{"formula": "Ag3CoCl2F6", "sg": "P-1", "xc": "r²SCAN+U", "absolute value of the nuclear quadrupole coupling constant of chlorine [MHz]": 33.5, "highest Cl NQR frequency [MHz]": 17.1}
{"formula": "W2RuB2", "sg": "Pnnm", "xc": "DFT (r2SCAN)", "CIELAB lightness L*": 82, "a* (CIELAB colour)": 0.00, "b* value": 5, "chroma (C*ab)": 5}
{"formula": "Li2Mg(SeO3)2", "sg": "P-3", "xc": "r²SCAN+rVV10", "in-plane (ab) electron effective mass [m_0]": 1.5, "effective mass of electrons along the crystallographic c axis [m_0]": 1.3}
{"formula": "C2H8N6NiS2", "sg": "P21/c", "xc": "r²SCAN+rVV10", "electron effective mass at 10° from [10−1] [m_0]": 2.9, "electron effective mass at 15° from [101] [m_0]": 4.8, "electron effective mass along [010] [m_0]": 9.5}
{"formula": "Cu3Ag", "sg": "R-3m", "xc": "DFT (r2SCAN)", "Cu 3d contribution to N(EF) in states per eV per Cu atom": 0.094, "Ag 4d contribution to N(EF) in states per eV per Ag atom": 0.044}
{"formula": "CdReO4I", "sg": "C2/m", "xc": "DFT (r2SCAN)", "electron DOS mass mde [m_0]": 6.3, "NC (300 K) [cm⁻³]": 3.9e+20, "energy difference between the first and second conduction bands [eV]": 0.01, "effective mass of a hole (m*h) [m_0]": 2.9, "m*_DOS,h [m_0]": 4.8, "300 K effective density of valence-band states NV [cm⁻³]": 2.6e+20}
{"formula": "Zr4C3P", "sg": "P63/mmc", "xc": "DFT (r2SCAN)", "Zr 4d contribution to N(EF) in states per eV per Zr atom": 0.26, "C 2p contribution to N(EF) in states per eV per C atom": 0.076, "P 3p contribution to N(EF) in states per eV per P atom": 0.16}
{"formula": "C14 ZrOs2", "xc": "DFT (r2SCAN)", "ρλ along the worst axis [×10⁻¹⁶ Ω m²]": 20.1}
{"formula": "Pd5Ag2Au2", "sg": "P-1", "xc": "DFT (r2SCAN)", "shear modulus G [GPa]": 46.3, "Young's modulus E [GPa]": 126, "negative ratio of transverse to axial strain": 0.37, "density ρ [g/cc]": 13.2, "bulk modulus B [GPa]": 157, "elastic anisotropy (universal index)": 1.4}
{"formula": "AgVF6", "sg": "R-3m", "xc": "r²SCAN shifted to the HSE06 gap", "absorption threshold for vertical transitions at α = 1 μm⁻¹ [eV]": 3.01, "calculated absorption onset relative to the band gap [eV]": 0.01, "absorption threshold for vertical transitions at α = 10 μm⁻¹ [eV]": 3.07, "589 nm absorption coefficient due to k-conserving transitions [per μm]": 0.00, "ideal PCE at 0.5 μm absorber thickness (direct transitions only) [%]": 4.1}
{"formula": "K3PtO2", "sg": "Pnnm", "xc": "DFT (r2SCAN)", "splitting between the top valence band and the next same-spin band [eV]": 0.00}
{"formula": "Sr2Au6Ge3", "sg": "P-62m", "xc": "DFT (r2SCAN)", "average QTAIM atomic volume of Sr [Å3]": 18.5, "average QTAIM atomic volume of Au [Å3]": 24.8, "average QTAIM atomic volume of Ge [Å3]": 18.1}
{"formula": "Sr3NiGe2O8", "sg": "P-3m1", "xc": "r²SCAN+U", "energy above the ground-state hull [meV/atom]": 44, "density ρ [g/cc]": 5.24}
{"formula": "NaCaLaH6", "sg": "P3", "xc": "DFT (r2SCAN)", "energy separation ΔE to the next valence band [eV]": 0.00}
{"formula": "BaCaCuO3", "sg": "C2/m", "xc": "r²SCAN+U", "formation energy from the elements [eV atom⁻¹]": -2.33}
{"formula": "Sr4Ta3O10", "sg": "I4/mmm", "xc": "DFT (r2SCAN)", "bare Drude plasma energy [eV]": 3.78, "smallest principal value of unscreened ħω_p [eV]": 1.77, "position of the lowest plasmon resonance [eV]": 2.26, "width of the transparency window above the plasmon [eV]": 0.08, "−ε′/ε″ (633 nm)": 1.5, "solar absorptance of an opaque sample [%]": 42}